Computed values

- SrMg<sub>3</sub>Ir in Pm-3m: r²SCAN closest Mg–Ir contact distance 2.53 angstrom, closest Sr–Mg contact distance 3.58 angstrom
- Zr<sub>2</sub>Ag<sub>2</sub>Al in Cmmm: r²SCAN minimum Ag–Ag interatomic distance 2.81 angstrom, closest Zr–Al contact distance 2.94 angstrom
- CsRbAs2S4 in C2: r2SCAN+rVV10 closest As–S contact distance 2.24 angstrom, closest Cs–S contact distance 3.41 angstrom, closest Rb–S contact distance 3.42 angstrom
- Co<sub>2</sub>CuSnGe in Pmma: r²SCAN closest Co–Ge contact distance 2.30 angstrom, minimum Cu–Cu interatomic distance 2.49 angstrom, closest Co–Sn contact distance 2.58 angstrom
- Na<sub>3</sub>Ho<sub>2</sub>SbSe<sub>6</sub> in C2/m: r2SCAN+rVV10 closest Ho–Se contact distance 2.85 angstrom, closest Sb–Se contact distance 2.87 angstrom, closest Na–Se contact distance 2.98 angstrom
- PaOCl in C2/m: r2SCAN+rVV10 closest Pa–O contact distance 2.28 angstrom, closest Pa–Cl contact distance 2.93 angstrom
- UCoB4 in Pbam: r²SCAN minimum B–B interatomic distance 1.69 angstrom, closest Co–B contact distance 2.23 angstrom, closest U–B contact distance 2.59 angstrom
- La<sub>2</sub>PdZn<sub>3</sub>Ge<sub>4</sub> in P-4m2: r²SCAN closest Zn–Ge contact distance 2.45 angstrom, closest Pd–Ge contact distance 2.57 angstrom, closest La–Ge contact distance 3.29 angstrom
- C<sub>19</sub>H<sub>16</sub>N<sub>4</sub>S in P-1: r2SCAN+rVV10 closest C–H contact distance 1.08 angstrom, minimum N–N interatomic distance 1.28 angstrom, closest C–N contact distance 1.31 angstrom, minimum C–C interatomic distance 1.37 angstrom, closest C–S contact distance 1.73 angstrom
- Ca<sub>2</sub>Ag<sub>3</sub>ZnSn<sub>4</sub> in P-4m2: r²SCAN closest Ag–Sn contact distance 2.67 angstrom, closest Zn–Sn contact distance 2.76 angstrom, closest Ca–Sn contact distance 3.36 angstrom
- Cd(NH<sub>2</sub>)I in Pmma: r2SCAN+rVV10 closest N–H contact distance 1.02 angstrom, closest Cd–N contact distance 2.14 angstrom, closest H–I contact distance 2.92 angstrom
- Mg<sub>2</sub>VWO<sub>6</sub> in P1: r2SCAN+U closest W–O contact distance 1.88 angstrom, closest V–O contact distance 1.95 angstrom, closest Mg–O contact distance 2.01 angstrom